First-principles data

When AgCd(SO4)2 in C2/m is calculated with r2SCAN, the valence-band separation Ev1 − Ev2 within the VBM spin channel is 0.04 eV. We ran r2SCAN on LaRhGa6 in P4/mmm and found that its hyperbolic spectral bandwidth Δ(ħω) is 0.00 eV and its mean imaginary part of the interband dielectric function from 800 to 2500 nm is 42.